Calculated properties

Lu4B2O9 in P21/c by DFT (r2SCAN) => calculated least direct gap 5.41 eV
H3SBr in R3m by hybrid DFT (HSE06) => calculated least direct gap 5.57 eV
Ba2AuN in Fd-3m by hybrid DFT (HSE06) => calculated least direct gap 1.03 eV
Na2HfF6 in Fddd by hybrid DFT (HSE06) => calculated least direct gap 9.51 eV
CrOF in P-3 by r2SCAN+rVV10 => calculated least direct gap 2.79 eV
GeTe2 in Pna21 by HSEsol => calculated least direct gap 1.05 eV, density 5.54 g/cm³
ReO2Cl2 in C2/m by r2SCAN+rVV10 => calculated least direct gap 0.33 eV
SbSeCl in R-3m by optB86b-vdW => calculated least direct gap 0.82 eV
Cs2LiInF6 in R-3m by hybrid DFT (HSE06) => calculated least direct gap 7.79 eV
Rb2In4O7 in P-31m by hybrid DFT (HSE06) => calculated least direct gap 3.06 eV
Li4SiO4 in Cm by hybrid DFT (HSE06) => calculated least direct gap 7.69 eV
LuCuSe2 in P21/c by r2SCAN+D4 => calculated least direct gap 1.30 eV